{"compound": "FrBiF6", "space_group": "R-3", "method": "r2SCAN", "remark": "doubtful", "hole effective mass (harmonic mean over directions) [m_e]": 3.799}